Simulation summary

Q: What does DFT (PBEsol) give for Pb$_6$Sn$_2$Se$_3$Te$_5$ (Amm2) (under biaxial strain of +0.5% in the (001) plane)?
A: The energy relative to the unstrained cell is 0.622 meV/atom and the mean in-plane stress, positive in tension is 0.661 GPa.

Q: What does PET-OMat-S+D3(BJ) (machine-learned potential) give for WMo$_3$S$_8$ (P$\bar{6}$m2) (+1.5% uniaxial deformation along [11$\bar{2}$0])?
A: The energy relative to the unstrained cell is 2.278 meV/atom and the uniaxial stress, positive in tension is 2.806 GPa.

Task: estimate the PET-OMAD-S (machine-learned potential) result for CaZrCd$_4$Sb$_4$ (P2/m) (under biaxial strain of -1% in the (001) plane) (remark: doubtful: it relaxed to a cell whose proportions differ from the given one's by over 8%).
Answer: energy relative to the unstrained cell 0.655 meV/atom and mean in-plane stress, positive in tension -0.427 GPa

Q: What does SevenNet-l3i5+D3(BJ) (machine-learned potential) give for O3-NaVO$_2$ (under biaxial strain of +1.5% in the (001) plane) (remark: not the ground state)?
A: The energy relative to the unstrained cell is 3.398 meV/atom and the mean in-plane stress, positive in tension is 3.337 GPa.